{"formula": "ZnSb2O6", "sg": "P42/mnm, No. 136", "xc": "DFT-r2SCAN", "mean onsite force constant of the zinc atoms [N/m]": 150, "mean onsite force constant of the antimony atoms [N/m]": 561, "mean onsite force constant of the oxygen atoms [N/m]": 246}
{"formula": "InTa(PO4)2", "sg": "C2/m", "case": "holes", "xc": "HSE06 + SOC", "thermopower at 900 K for a doping level of 1e+18 cm⁻³ [uV/K]": 805, "thermopower at 900 K for a doping level of 1e+19 cm⁻³ [uV/K]": 607, "thermopower at 900 K for a doping level of 1e+20 cm⁻³ [uV/K]": 408, "thermopower at 900 K for a doping level of 1e+21 cm⁻³ [uV/K]": 206}
{"formula": "ZnPdO3", "sg": "R-3", "xc": "DFT-r2SCAN", "mean vibrational wavenumber of the Zn sublattice [cm-1]": 171, "mean vibrational wavenumber of the Pd sublattice [cm-1]": 267, "mean vibrational wavenumber of the O sublattice [cm-1]": 468}
{"formula": "Cs2PtC2 (cesium platinum carbide)", "sg": "P-3m1, No. 164", "xc": "DFT-r2SCAN", "centre of the most intense infrared absorption band [cm-1]": 547, "maximum IR mode intensity [km/mol]": 143, "ΣI_IR [km/mol]": 394, "largest ω_LO among the polar modes [cm-1]": 551}